Simulation summary

We ran derived from the RPA on formation and cohesion (on r2SCAN's orbitals) on Rh2O3 [R-3c] and found that its ΔEf per O atom (RPA) is -1.35 eV.
We ran DFT (r2SCAN) on TaCr [Pm-3m, cubic] (remark: the magnetic order is undecided) and found that its magnetization M is 0.41 μB per atom.
We ran DFT (r2SCAN) on Cd4Te2SeS [I-4, tetragonal] and found that its elastic shear modulus is 15 GPa and its Young modulus is 41 GPa.
When the Rh3Ge(001) surface [I4/mcm, tetragonal] is calculated with DFT (r2SCAN), the surface formation energy is 1.99 J m-2.
We ran r2SCAN+U on Fe5SiO8 [P21/c, monoclinic] and found that its stabilization energy of the most stable spin configuration found, collinear or not, relative to the trial's own configuration is 1.1 meV per magnetic atom, its energy gain of noncollinear order at fixed geometry is 0.9 meV per magnetic atom, its energy gain of noncollinear order over the lowest collinear state is 1.1 meV per magnetic atom, its stabilisation energy of non-coplanar magnetic order with respect to the lowest-energy planar or collinear order is 0.0 meV per magnetic atom and its stabilization energy of the lowest collinear or noncollinear state relative to the ferromagnet is 112 meV per magnetic atom.
When Ag2CdSiO4 [I-4] is calculated with hybrid DFT (HSE06), the calculated band gap Eg is 1.24 eV.
We ran r2SCAN+U on Sr2CoTeO6 [P21/c, monoclinic] and found that its formation energy from the elements is -2.24 eV atom⁻¹.
When O3-NaScO2 [R-3m] is calculated with revTPSS, the formation energy from the elements is -2.90 eV atom⁻¹.
We ran DFT (r2SCAN) on the Hf2ZrO(001) surface [Cc, monoclinic] and found that its surface formation energy is 2.00 J m-2.
When Ti3TaIn2C2 [P3m1, trigonal] is calculated with DFT (r2SCAN), the ρ is 7.96 g/cc, the decomposition energy (negative if stable) is 2 meV per atom, the E_coh per atom is 5.99 eV atom⁻¹ and the electronic density of states at the Fermi level N(EF) is 0.34 per eV per atom.
We ran r2SCAN+rVV10 on Ag3SbTe3 [Pnma, orthorhombic] and found that its ρ is 6.89 g/cc, its decomposition energy (negative if stable) is 40 meV per atom and its E_coh per atom is 2.89 eV atom⁻¹.
When CrTi2F9 [C2] is calculated with r2SCAN+U, the cell volume per atom is 14.8 Å³ per atom.